{"compound": "Ta(NtBu)(NEt2)3 adsorbed on Si(110), with one H on each top Si atom", "system": "coverage 0.60 per nm², intact", "method": "r2SCAN+rVV10", "nearest nonbonded approach of adsorbate H to surface Si [angstrom]": 2.87, "largest adsorption-induced change in Ta-N bond length [angstrom]": 0.013}